crystal & symmetry & case & theory & remark & result \\
\hline
tetragonal hafnium dihydride & - & crystal structure from r2SCAN & PBEsol & - & product ρλ of resistivity and mean free path (constant mean free path, along a) 18.8 ×10⁻¹⁶ Ω m²; product ρλ of resistivity and mean free path (constant mean free path, along c) 17.5 ×10⁻¹⁶ Ω m²; product ρλ of resistivity and mean free path (constant mean free path, from the conductivity's mean over directions) 18.4 ×10⁻¹⁶ Ω m² \\
B32 lithium aluminide & - & - & RPBE & not checked against measurements & product ρλ of resistivity and mean free path (constant mean free path) 32.1 ×10⁻¹⁶ Ω m² \\
L12 scandium trialuminide & Pm-3m & - & r²SCAN & not checked against measurements & product ρλ of resistivity and mean free path (constant mean free path) 13.2 ×10⁻¹⁶ Ω m² \\
LuPdGa$_2$ & Cmcm & at the r2SCAN equilibrium geometry, lattice constants ordered a < c < b & PBEsol & - & product ρλ of resistivity and mean free path (constant mean free path, along a) 13.3 ×10⁻¹⁶ Ω m²; product ρλ of resistivity and mean free path (constant mean free path, along b) 17.2 ×10⁻¹⁶ Ω m²; product ρλ of resistivity and mean free path (constant mean free path, along c) 16.1 ×10⁻¹⁶ Ω m²; product ρλ of resistivity and mean free path (constant mean free path, from the conductivity's mean over directions) 15.3 ×10⁻¹⁶ Ω m² \\